Calculated properties

Compound  Case  Method  Remark  Core-level Hf 4f7/2 binding energy (from the vacuum level of the adsorbate-free surface, calibrated to one measured line) [eV]
hydroxylated monoclinic HfO2(-111), with 2.3 terminal OH and 2.3 bridging OH per nm²  surface Hf atom (bonded to 6 O, and to O of the adsorbate; 1.8 Å below the adsorbate-free surface's top heavy atom) beside intact adsorbed HCOOH, coverage 0.76 per nm²  HSE06 ΔSCF on r2SCAN+rVV10 geometries  its lab check passed, but had no case like this; its calibration, in a metal, may not carry over; at best metastable, as a reacted form is lower; less sure for a transition metal in a compound  21.55